Simulation summary

## the gas-phase abstraction Mo(PhEt)2 + CH3 → Mo(cyclo[C(CHCH3)CHCHCHCHCH])(PhEt) + CH4, PhEt: ethylbenzene
transition-state theory with Eckart tunneling on r²SCAN-D4//ωB97X-D3(BJ) results
remark: not checked against measurements
log10 of the rate constant in cm³ molecule⁻¹ s⁻¹ (100 °C, high-pressure limit): -16.2
log10 of the rate constant in cm³ molecule⁻¹ s⁻¹ (200 °C, high-pressure limit): -15.6
log10 of the rate constant in cm³ molecule⁻¹ s⁻¹ (300 °C, high-pressure limit): -15.1
log10 of the rate constant in cm³ molecule⁻¹ s⁻¹ (400 °C, high-pressure limit): -14.7

## gas-phase reaction Hf(CH3O)(MeCp)2(CH3) + SiH3OSiOSiH3 → Hf(Si(CH3)(OSiH3)2)(CH3O)(MeCp)2, second reactant: a molecular model of a twofold Si, which is a silylene; surface modeled: silica
transition-state theory with Eckart tunneling on PW6B95-D3(BJ)//ωB97X-D3(BJ) results
remark: not checked against measurements; overstated, as the saddle lies below the reactants
log10 of the rate constant in cm³ molecule⁻¹ s⁻¹ (100 °C, high-pressure limit): -14.5
log10 of the rate constant in cm³ molecule⁻¹ s⁻¹ (200 °C, high-pressure limit): -15.0
log10 of the rate constant in cm³ molecule⁻¹ s⁻¹ (300 °C, high-pressure limit): -15.3
log10 of the rate constant in cm³ molecule⁻¹ s⁻¹ (400 °C, high-pressure limit): -15.5